With HISS + transition-state theory with a kT/h prefactor, we obtain for a Si dangling bond (backed by three Si, a centre of the Pb family) near the interface of SiO2 on Si0.75Ge0.25(110) strained to the silicon lattice (0.9 Å into the Si0.75Ge0.25 from interface 1, total charge 0, reaction: Si• + H2 → Si-H + H) (remark: one path at one site in one model; the released atom ends up bonded, not free; the reactants have a lower arrangement; the same calculation in HSE06 missed its lab check) a log10 of the forward rate constant (s⁻¹) from the ZPE-corrected barrier at 125 °C of 0.5 and a log10 of the forward rate constant (s⁻¹) from the ZPE-corrected barrier at 400 °C of 5.8.
With DFT-r2SCAN, we obtain for an O atom (bonded to 2 In and 2 Zn; 3.37 Å from the defect) at an O vacancy (charge 0; the missing O was bonded to 1 In and 3 Zn; nearest metals In at 1.5 Å, Zn at 1.8 Å, Zn at 1.9 Å, Zn at 2.6 Å and Zn at 3.0 Å) in a-InGaZnO (In:Ga:Zn = 5:1:6) (remark: such values missed their lab check; a learned potential made the glass) a ¹⁷O quadrupolar coupling constant C_Q of 2.71 MHz and a quadrupolar asymmetry parameter ηQ of 0.69.
Calculations on an O vacancy holding one H in amorphous InGaZnO4 of low density (4.75 g/cm³) (charge -1, with H bonded to Ga at 1.55 Å, and 2.69 Å from the nearest O) with DFT-r2SCAN (remark: a learned potential made the glass; this method's wavenumbers just missed their lab check) yield a frequency of the highest harmonic H mode of 1921 cm^-1 and a q_Bader(H) of -0.39 e.
Calculations on the reaction Ru(EtCp)2 → C14H17Ru* + H* (by C-H scission; Ru(EtCp)2 = bis(ethylcyclopentadienyl)ruthenium) at a full inhibitor layer of aniline (bound by aniline → C6H6N* + ½ H2; 2.0 per nm²), less one molecule per cell, on W (110), bare (1.48 nm² surface unit cell) with r²SCAN+rVV10 yield an atoms-in-molecules (AIM) charge of the reacting W atom at the transition state of 0.35 e, an atoms-in-molecules (AIM) charge of the reacting C atom at the transition state of -0.53 e and an atoms-in-molecules (AIM) charge of the reacting H atom at the transition state of -0.18 e.
With r²SCAN-D4/SMD//B3LYP-D4, we obtain for the aqueous GaCl2(H2O)-NH2 + HCl reaction (Ga–N cleavage, GaN cluster model) (3 extra explicit H2O, [preassociated etchant] = 1 M, via initial coordination of the entering group to the metal) (remark: this method missed its lab check; includes the metal's uptake of water; the metal may hold too few waters) a Gibbs free energy of the reactant complex relative to the separated reactants at 25 °C of -5.6 kJ/mol, a ΔG‡(TS1) vs. separated reactants (Ga–Cl formation, 25 °C) of 20.4 kJ/mol, a free energy at 25 °C of the intermediate with the bond unbroken and a new non-aqua ligand on the metal centre, relative to the isolated reactants of -5.9 kJ/mol, a G_rel of transition state 2 (H transfer and Ga–N bond rupture, 25 °C, zero at the isolated reactants) of 37.8 kJ/mol and a G_rel of the product complex (25 °C, reference: infinitely separated reactants) of -25.9 kJ/mol.
Calculations on gaseous MoO2Cl(OMe)⁺ (doublet, cation of: chloro(methoxo)dioxomolybdenum) with ωB97X-D3(BJ) yield a zero-point energy of 1.263 eV.
Calculations on a Ga atom (bonded to 5 O at 1.86 to 1.97 Å) in am-Ga2O3 (quenched, defect-free, sample ID 3) with LAK on r²SCAN geometries (remark: such values missed their lab check; a learned potential made the glass) yield a C_Q(⁷¹Ga) of 15.4 MHz.
Calculations on gaseous GaH2(SMe) (name: dihydrido(methanethiolato)gallium) with binary-encounter-Bethe (BEB) theory on Hartree-Fock orbitals with an ωB97M-V threshold (remark: not checked against measurements) yield a ⟨σ_ion v⟩ for Maxwellian electrons at kT_e = 2 eV of 3.9e-16 m³/s, a ⟨σ_ion v⟩ for Maxwellian electrons at kT_e = 3 eV of 2.9e-15 m³/s, a ⟨σ_ion v⟩ for Maxwellian electrons at kT_e = 5 eV of 1.7e-14 m³/s and a ⟨σ_ion v⟩ for Maxwellian electrons at kT_e = 10 eV of 8e-14 m³/s.
Calculations on CH2C* on the N-terminated ε-TaN(10-11) surface with RPBE//rev-vdW-DF2 (remark: the same calculation in rev-vdW-DF2 missed its lab check) yield an E_f (vs. CH4(g), H2(g)) of 1.97 eV.
Calculations on the reaction MoO2Cl2 → MoO2Cl* + Cl* (dissociative adsorption) on uncovered AlN(10-10) surface (surface cell area 0.93 nm²) with r²SCAN+rVV10 yield a zero-point vibrational energy (ZPVE) correction to the reaction energy of the product relative to the separated reactants of 0.03 eV.
Calculations on the reaction O-H* + Hf(NMe2)4 → O-Hf(NMe2)3* + HNMe2 (first ligand exchange) on 4H-SiC(0001), with one OH on each top Si atom (surface cell area 0.98 nm²) with transition-state theory on rev-vdW-DF2//r²SCAN+rVV10 (remark: r2SCAN+rVV10 missed its lab check on barriers; a barrierless path may exist; a lower path may exist; on the hexagonally stacked one of this polytype's two terraces) yield a log₁₀ of the first-order rate constant for reaction from the adsorbed state, in s⁻¹, at 100 °C of 11.1, a log₁₀ of the first-order rate constant for reaction from the adsorbed state, in s⁻¹, at 200 °C of 11.5, a log₁₀ of the first-order rate constant for reaction from the adsorbed state, in s⁻¹, at 300 °C of 11.7 and a log₁₀ of the first-order rate constant for reaction from the adsorbed state, in s⁻¹, at 400 °C of 11.9.
Calculations on the aqueous Si(OH)F2-OSiH3 + HF reaction (Si–O cleavage, SiO2 cluster model) (3 additional explicit H₂O, etchant at 1 mol L⁻¹, associative reaction path) with DLPNO-CCSD(T)/CBS//B3LYP-D4 plus ωB97M-V/SMD solvation (remark: this method missed its lab check; in ωB97M-V/SMD it lies below a neighboring minimum, so is no barrier from that side) yield a relative Gibbs energy of TS2 (hydrogen transfer, 25 °C, separated reactants as zero) of 33.6 kJ/mol.
Calculations on Ir on Si's site in β-Si3N4 in P63/m (with the pure elements as reservoirs) with DFT-HSE06 (remark: a hybrid suits this metal reservoir poorly; not checked against measurements) yield an E_form (EF at midgap) of 7.62 eV, a thermodynamically stable charge state at EF = E_VBM + Eg/2 of -1 e, an E_f(q = +1, EF = E_VBM) of 6.14 eV, an E_f(q = 0, EF = E_VBM) of 7.76 eV, an E_f(q = -1, EF = E_VBM) of 10.51 eV and an E_f(q = -3, EF = E_VBM) of 18.43 eV.
With scalar-relativistic MP2, we obtain for a pair of neutral Sc and W atoms in vacuum (lowest-energy state found, zero impact parameter, as a function of c.m. collision energy) (remark: not checked against measurements; lacks spin-orbit coupling, which matters here; far from CCSD(T), as second order isn't enough) a minimum interatomic separation R_min in a collision at 3 eV of 1.593 angstrom and a minimum interatomic separation R_min in a collision at 10 eV of 1.459 angstrom.
Calculations on the gas-phase reaction B(NEt2)3 → BH(NEt2)2 + EtN=CHMe with PBE0-D3(BJ) (remark: not checked against measurements) yield a ΔH^‡(298 K), single step of 272.4 kJ/mol and a ΔS‡ (298 K, 1 bar), one step of 17 J/(mol K).
Calculations on monoclinic ZrO2 (P21/c) with uncompensated O vacancies on 4.69% of O sites (Zr32O61 supercell, zero stress) with HSE06 on r²SCAN+rVV10 geometries (remark: not checked against measurements) yield an energy referenced to the polar Pca21 structure of -51.5 meV per formula unit.